First-principles data

Compound	Symmetry	experiment	Theory	Bulk modulus [GPa]
Cr3Si-type Mo3Sn	-	-	r2SCAN	231
telluronevskite (Bi3TeSe2)	-	-	r²SCAN+D4	32
ThSiTe	I4/mmm	-	r²SCAN+rVV10	81
NH4Cu(HSeO3)2Cl	Pnma	-	r²SCAN+U	35
NiGa5	I4/mcm	-	r2SCAN	91
RbBa2Bi2O7	I4/mmm	-	r2SCAN	99
2H-SiC	-	SiC (β (cubic), F-43m): bulk modulus 224 GPa	r2SCAN	228
Sr3Mo2O7	C2/c	-	r²SCAN+U	146